According to r2SCAN+rVV10, Ti4VGe3 (C2/c) has an average DOS within approximately ±0.4 eV of the Fermi level of 0.764 states/eV per atom.
At the GGA-PBEsol level, Co substituting for Ni in Fe2PtNiN (P4/mmm) (1 in 6) shows an average DOS within approximately ±0.4 eV of the Fermi level of 0.845 states/eV per atom, a spin polarization ratio near the Fermi energy of -52.64 %, a net spin magnetisation per cell of 37.27 Bohr magnetons and a maximum site-projected spin moment of 2.452 Bohr magnetons.
At the HSE level, a neutral La vacancy in La3Ru2 (R-3c) (30-atom supercell) shows an average DOS within approximately ±0.4 eV of the Fermi level of 0.485 states/eV per atom.
According to HSE, a neutral B interstitial in Ag7Cu2 (C2/m) (36-atom cell) has an average DOS within approximately ±0.4 eV of the Fermi level of 0.219 states/eV per atom.
According to HSE, La3Rh2Ag2Ge4 (Immm) has an average DOS within approximately ±0.4 eV of the Fermi level of 0.441 states/eV per atom.
According to vdW-DF, a Ga-for-Sn substitution in Fe2MnSnN (P4/mmm) (25% Ga doping) (remark: doubtful) has an average DOS within approximately ±0.4 eV of the Fermi level of 1.022 states/eV per atom, a spin polarization ratio near the Fermi energy of -28.44 % and a net spin magnetisation per cell of 11.97 Bohr magnetons.
According to r²SCAN, Mg4YPt2 (P42/mnm) has an average DOS within approximately ±0.4 eV of the Fermi level of 0.504 states/eV per atom.
According to GGA-PBEsol, a Fe-for-Cu substitution in Mg6Pd2Cu (P-3m1) (1 of 4 replaced) has an average DOS within approximately ±0.4 eV of the Fermi level of 0.421 states/eV per atom, a spin polarization ratio near the Fermi energy of -18.07 %, a net spin magnetisation per cell of 2.188 Bohr magnetons and a maximum site-projected spin moment of 2.381 Bohr magnetons.
According to HSE, ordered NbW0.5Mo0.5 (P4/mmm) has an average DOS within approximately ±0.4 eV of the Fermi level of 0.591 states/eV per atom.
According to MS1, PtAuBi2 (R-3m) has an average DOS within approximately ±0.4 eV of the Fermi level of 0.415 states/eV per atom.
At the DFT-LDA level, Ti substituting for Si in fluorite-type CoSi2 (Fm-3m) (1 in 16) shows an average DOS within approximately ±0.4 eV of the Fermi level of 0.406 states/eV per atom.
At the r²SCAN level, Ru3Ir8 (C2/m) shows an average DOS within approximately ±0.4 eV of the Fermi level of 0.876 states/eV per atom.